First-principles data

Q: What does ωB97M-V/SMD//B3LYP-D4 give for Int-1 of aqueous Hf–O bond breaking in the HfO2 model cluster Hf(OH)F2–OHf(OH)3 by HF plus H3O⁺ (3 further explicit waters, etchant at 1 mol/L, its parts already together, a path on which the metal first binds the new group; at this point: with the bond whole and a new group other than water on the metal)?
A: The Hf-O Wiberg bond order (bond to the leaving group) is 0.92, the intrinsic atomic orbital charge on the central Hf is 1.82 e and the intrinsic atomic orbital charge on the leaving O is -0.81 e.